We ran PBE+D3(BJ) on β-N₄Si₃ (started as P63) and found that its theoretical bandgap energy is 4.31 eV. In experiments on N4Si3 (amorphous), the band gap is 5.0 eV (approximate value). We ran DFT-PBEsol on ordered CrHf₀.₅Ti₀.₅N₂ (P2/m) (remark: doubtful) and found that its theoretical bandgap energy is 0.00 eV. When Co₂Sc₃Si₃ (Cmcm) (at 10 GPa) is calculated with DFT-PBEsol, the theoretical bandgap energy is 0.00 eV. When CsKMgSe2 (P-4m2) (at 1.5 GPa) is calculated with DFT (LDA), the theoretical bandgap energy is 1.43 eV.